With DFT-HSE06, we obtain for Ag3W5 in #71 a calculated energy band gap of 0.00 eV. With DFT (LDA), we obtain for the Ag3PTe4 (1 0 0) surface in #31 (t_film = 17.3 Å) (remark: doubtful: it includes the strain energy of another functional's geometry) a specific surface energy of 0.32 J m-2. With DFT-PBEsol, we obtain for Pd12AuSn3 in P4/mmm an electronic density of states near the Fermi level (within about 0.4 eV) of 0.724 states/eV per atom. With DFT-HSE06, we obtain for a Sr atom occupying a Ba lattice site in BaBi3Ti in #194 (substitution level 1/6) (remark: doubtful: it includes the strain energy of another functional's geometry) a substitutional energy of 0.56 eV. With DFT (LDA), we obtain for a slab model of the (100) surface of BiCa2Pd2 (with a thickness of about 8 Å, orientation given in the ordered crystal's own axes) a work function Φ of 3.14 eV. Calculations on Y2GeCl2 in R-3m with SevenNet-0+D3(BJ) (machine-learned potential) yield a lowest zone-centre optic mode frequency (negative when imaginary) of 83.43 cm-1. With MACE-MPA-0 (machine-learned potential), we obtain for LiLa2TaO6 in R-3 (remark: without LO-TO splitting) a top zone-centre optical mode of 737 cm-1. Calculations on the (001) surface of Nb5Ru6Pd in Immm (12.7 Å film) with DFT-HSE06 yield a work function Φ of 4.62 eV. Calculations on RhCo5Ni in Cm with SOGGA yield an electronic density of states near the Fermi level (within about 0.4 eV) of 1.225 states/eV per atom, a spin polarisation in the vicinity of the Fermi level of -49.29 % and a maximum site-projected spin moment of 1.768 μ_B. Calculations on an As atom occupying a Se lattice site in Sb2Se2Te in #166 (substitution level 1/14) with HSE06+D3(BJ) (remark: doubtful: the k-mesh, or the interpolation on it, may be too coarse) yield a calculated widest DOS gap near the Fermi level EF of 0.578 eV. With rev-vdW-DF2, we obtain for the neutral Ca vacancy (next to 2 Se and 4 Te) in Ca2SeTe in #123 (32-atom supercell) a maximum site-projected spin moment of 0.000 μ_B. Calculations on Ir substituting for In in φ-AgIn2 in I4/mcm (1 in 16) with DFT-r2SCAN yield a substitutional energy of 0.58 eV.